First-principles data

otherwise passivated Si(001)-(2×1):H surface, reaction SnH3* + H* → SnH2* + H2(g) (elimination from an adsorbed fragment; the group's H leaves with the other site's H) at the two atoms of one dimer (Ge-SnH3 and Ge-H), 2.36 nm² cell by transition-state theory on HSE06-D3(BJ)//r²SCAN+rVV10 with a ωB97M-V cluster correction (remark: not checked against measurements) → log10 of the first-order rate constant for barrier crossing in 1/s at 400 °C -0.3, log10 of the first-order rate constant for barrier crossing in 1/s at 600 °C 3.0, log10 of the first-order rate constant for barrier crossing in 1/s at 800 °C 5.0, log10 of the first-order rate constant for barrier crossing in 1/s at 1000 °C 6.4
clean Si(001)-(2×1) apart from the reaction site, reaction In(CH3)2* → InCH3* + CH3* (decomposition of an adsorbed fragment; the group's CH3 moves to a surface Si atom that is three or more bonds from its site, and its In atom bonds to a surface Si atom that is two bonds from its site) at the two atoms of one dimer (Si-In(CH3)2 and Si-CH3), 2.36 nm² cell by transition-state theory on HSE06-D3(BJ)//r²SCAN+rVV10 (remark: r2SCAN+rVV10 missed its lab check on barriers; the path was followed in a higher electronic state; the surface rearranged as it relaxed) → log k (base 10, s⁻¹), 400 °C 10.9, log k (base 10, s⁻¹), 600 °C 11.3, log k (base 10, s⁻¹), 800 °C 11.6, log k (base 10, s⁻¹), 1000 °C 11.8
bare bixbyite In2O3(111), ligand transfer O* + SF4 → O-SF3* + F*, which hands F to a top In atom (originally bonded to 5 O), 1.78 nm² cell by transition-state theory on HSE06-D3(BJ)//r²SCAN+rVV10 (remark: not checked against measurements; a lower path may exist; the ligand ends on another atom) → log10 of the kinetic constant in s⁻¹ for the adsorbed molecule passing over the barrier at 150 °C 10.3, log10 of the kinetic constant in s⁻¹ for the adsorbed molecule passing over the barrier at 250 °C 10.7, log10 of the kinetic constant in s⁻¹ for the adsorbed molecule passing over the barrier at 350 °C 11.0
amorphous SiO2 functionalized with Si-CH3 at 4.1 groups per nm², etch step (*O)3Si(CH3) + HF(g) + H2O(g) → (*O)2SiF(CH3) + *OH + H2O(g) (HF breaking the Si-O back bond, with H2O as the proton's relay), at the Si that starts bonded to O at 1.62, O at 1.64, O at 1.67 and C at 1.85 Å, whose 1.62 Å bond breaks, 1.45 nm² cell by transition-state theory on HSE06-D3(BJ)//r²SCAN+rVV10 with a CCSD(T) cluster correction (remark: r2SCAN+rVV10 missed its lab check on barriers; may include the release of crowding strain; one patch of a glass that a learned potential made; one site of one small amorphous model) → log base 10 of the per-second reaction rate constant of the adsorbed species at 25 °C -7.1, log base 10 of the per-second reaction rate constant of the adsorbed species at 250 °C 0.5, log base 10 of the per-second reaction rate constant of the adsorbed species at 600 °C 4.5
(110) surface of CuCl, ligand transfer Cl* + H(Me2amd) → Me2amd* + HCl (Me2amd = N,N'-dimethylacetamidinate), which hands Me2amd to a top Cu atom (originally bonded to 3 Cl), 1.60 nm² cell by transition-state theory on rev-vdW-DF2//r²SCAN+rVV10 (remark: r2SCAN+rVV10 missed its lab check on barriers; a higher saddle may lie on the way; the products lie above the transition state; the whole slab distorted, so it may not be the real surface) → log10 of the kinetic constant in s⁻¹ for the adsorbed molecule passing over the barrier at 150 °C -2.7, log10 of the kinetic constant in s⁻¹ for the adsorbed molecule passing over the barrier at 250 °C 0.1, log10 of the kinetic constant in s⁻¹ for the adsorbed molecule passing over the barrier at 350 °C 2.0
fluorinated wurtzite ZnO(10-10) with 11.9 F/nm², ligand transfer F* + AlCl(CH3)2 → Cl* + AlF(CH3)2, which hands Cl to a top Zn atom (originally bonded to 4 F and 1 O), 1.34 nm² cell by transition-state theory on r²SCAN+rVV10 (remark: this method missed its lab check on barriers; a higher saddle may lie on the way; a lower path may exist; the products lie above the transition state; the surface is metastable, as it has a lower form) → log10 of the kinetic constant in s⁻¹ for the adsorbed molecule passing over the barrier at 150 °C 8.8, log10 of the kinetic constant in s⁻¹ for the adsorbed molecule passing over the barrier at 250 °C 9.5, log10 of the kinetic constant in s⁻¹ for the adsorbed molecule passing over the barrier at 350 °C 10.0
otherwise clean silicon (001) surface with 2×1 periodicity and a single carbon atom immediately below the reaction site, reaction BH2* → BH* + H* (decomposition of an adsorbed fragment; the group's H moves to a surface Si atom that is three or more bonds from its site, and its B atom bonds to a surface Si atom that is two bonds from its site) at the two atoms of one dimer (Si-BH2 and Si-H), 2.36 nm² cell by transition-state theory on HSE06-D3(BJ)//r²SCAN+rVV10 (remark: r2SCAN+rVV10 missed its lab check on barriers; the surface rearranged as it relaxed) → log k (base 10, s⁻¹), 400 °C 6.2, log k (base 10, s⁻¹), 600 °C 7.7, log k (base 10, s⁻¹), 800 °C 8.6, log k (base 10, s⁻¹), 1000 °C 9.3
OH-covered a-HfO2 with 6.7 OH nm⁻², reaction O-HfCl3* + H2O → O-HfCl2(OH)* + HCl (co-reactant's ligand exchange; following O-H* + HfCl4 → O-HfCl3* + HCl; the grafted Hf is bonded to one O and one OH of the surface), 1.19 nm² cell by transition-state theory on HSE06-D3(BJ)//r²SCAN+rVV10 (remark: r2SCAN+rVV10 missed its lab check on barriers; one patch of a glass that a learned potential made; the barrier may be largely the molecule's release from another site; the products lie above the transition state) → log10[k(400 °C)/s⁻¹], starting from the adsorbed state 5.9
clean (110)-oriented AlAs surface, reaction Sn (adatom) + Al (top layer) → Sn (top layer) + Al (adatom) (an adatom's exchange into the top layer), 1.36 nm² cell by transition-state theory on rev-vdW-DF2//r²SCAN+rVV10 (remark: not checked against measurements; a structure isn't fully relaxed) → log k (base 10, s⁻¹), 400 °C 2.2, log k (base 10, s⁻¹), 550 °C 4.1, log k (base 10, s⁻¹), 700 °C 5.5
β-phase Si3N4(0001) with surface group densities of 6.0 nm⁻² (NH2) and 6.0 nm⁻² (NH), reaction N-H* + ZrCl4 → N-ZrCl3* + HCl (first ligand exchange), 1.50 nm² cell by transition-state theory on ωB97M-V//r²SCAN+rVV10 with a CCSD(T) cluster correction (remark: r2SCAN+rVV10 missed its lab check on barriers; a higher saddle may lie on the way; other bonds change too; the products lie above the transition state) → log10[k(100 °C)/s⁻¹], starting from the adsorbed state 2.2, log10[k(200 °C)/s⁻¹], starting from the adsorbed state 4.5, log10[k(300 °C)/s⁻¹], starting from the adsorbed state 6.1, log10[k(400 °C)/s⁻¹], starting from the adsorbed state 7.2
OH-terminated a-Al2O3, 7.2 OH/nm², etch step *Al + *OH + HF(g) + NH3(g) → *Al-F + H2O(g) + NH3(g) (HF turning OH into H2O, with NH3 as the proton's relay), 1.11 nm² cell by transition-state theory on RPBE//r²SCAN+rVV10 (remark: not checked against measurements; a barrierless path may exist; one patch of a glass that a learned potential made; the products lie above the transition state; the surface is metastable, as it has a lower form) → log10 of the kinetic constant in s⁻¹ for the adsorbed molecule passing over the barrier at 25 °C 9.4, log10 of the kinetic constant in s⁻¹ for the adsorbed molecule passing over the barrier at 250 °C 10.7, log10 of the kinetic constant in s⁻¹ for the adsorbed molecule passing over the barrier at 600 °C 11.5
clean Si(001)-2×1, reaction AsH3(g) → AsH2* + H* (dissociative adsorption; AsH2 goes to the Si atom and H to the Sn atom) at the two atoms of one dimer (bare Si and bare Sn), 2.36 nm² cell by transition-state theory on HSE06-D3(BJ)//r²SCAN+rVV10 (remark: r2SCAN+rVV10 missed its lab check on barriers; a lower path may exist) → log10[k(800 °C)/s⁻¹], starting from the adsorbed state 8.0, log10[k(1000 °C)/s⁻¹], starting from the adsorbed state 8.7
Ge(100)-(2×1) with each dimer carrying OH on one atom and H on the other, OH always on the same side of the row, reaction O-H* + WF6 → O-WF5* + HF (first ligand exchange), 1.28 nm² cell by transition-state theory on r²SCAN+rVV10 (remark: this method missed its lab check on barriers) → log10[k(300 °C)/s⁻¹], starting from the adsorbed state 7.0, log10[k(400 °C)/s⁻¹], starting from the adsorbed state 7.9
adsorbate-free Rh(111), reaction C5H5* → C5H4* + H* (ligand's decomposition on a metal; following CpH → C5H5* + H), 0.99 nm² cell by transition-state theory on RPBE//r²SCAN+rVV10 (remark: its electronic state is in doubt; r2SCAN+rVV10's magnetism here may be an artefact) → log k (base 10, s⁻¹), 100 °C -0.9, log k (base 10, s⁻¹), 200 °C 2.1, log k (base 10, s⁻¹), 300 °C 4.0, log k (base 10, s⁻¹), 400 °C 5.4
clean Si0.5Ge0.5(001)-(2×1) strained to Si (−2.0%), reaction As (adatom) + Si (top layer) → As (top layer) + Si (adatom) (an adatom's exchange into the top layer), 2.36 nm² cell by transition-state theory on rev-vdW-DF2//r²SCAN+rVV10 (remark: not checked against measurements; one random arrangement of the alloy) → log k (base 10, s⁻¹), 400 °C 6.8, log k (base 10, s⁻¹), 600 °C 8.3, log k (base 10, s⁻¹), 800 °C 9.2, log k (base 10, s⁻¹), 1000 °C 9.8
otherwise clean Si(001)-2×1, with one P atom just under the site, reaction SiH2* → SiH* + H* (decomposition of an adsorbed fragment; the group's H moves to a surface Si atom that is two bonds from its site) bridging the two atoms of one dimer (Si and Si), 2.36 nm² cell by transition-state theory on HSE06-D3(BJ)//r²SCAN+rVV10 (remark: r2SCAN+rVV10 missed its lab check on barriers) → log k (base 10, s⁻¹), 400 °C 7.3, log k (base 10, s⁻¹), 600 °C 8.6, log k (base 10, s⁻¹), 800 °C 9.4, log k (base 10, s⁻¹), 1000 °C 10.0
W(110) at a terrace loading of 3.5 I/nm², etch step *WI + *I → WI2(g) (the W is an adatom, and takes I from the terrace), 1.13 nm² cell by transition-state theory on rev-vdW-DF2//r²SCAN+rVV10 (remark: not checked against measurements; another form of the site takes a further ligand with no barrier; the products lie above the transition state) → base-10 logarithm of the rate constant over the barrier, in s⁻¹, at 25 °C 9.8, base-10 logarithm of the rate constant over the barrier, in s⁻¹, at 250 °C 11.0, base-10 logarithm of the rate constant over the barrier, in s⁻¹, at 600 °C 11.7
clean Si0.75Ge0.25(001)-2×1, strained to the lattice of Si (−1.0%), reaction BH3(g) → BH2* + H* (dissociative adsorption) at the two atoms of one dimer (bare Ge and bare Ge), 2.36 nm² cell by transition-state theory on rev-vdW-DF2//r²SCAN+rVV10 (remark: r2SCAN+rVV10 missed its lab check on barriers; one random arrangement of the alloy) → log10[k(400 °C)/s⁻¹], starting from the adsorbed state 12.0, log10[k(600 °C)/s⁻¹], starting from the adsorbed state 12.3, log10[k(800 °C)/s⁻¹], starting from the adsorbed state 12.4
otherwise clean Al0.25Ga0.75N(10-10), reaction Mg(C5H5)2(g) + NH2* → NH(MgC5H5)* + C5H6(g) (exchange with a surface group; the two bonds swap partners) at a surface Ga atom, a neighbouring N bears H, 1.29 nm² cell by transition-state theory on RPBE//r²SCAN+rVV10 (remark: not checked against measurements; a higher saddle may lie on the way; crowded by its periodic images; one random arrangement of the alloy; the saddle covers only a later part of the step) → log10(k/s⁻¹) from the start of the reaction path at 700 °C 5.5, log10(k/s⁻¹) from the start of the reaction path at 900 °C 6.8, log10(k/s⁻¹) from the start of the reaction path at 1100 °C 7.8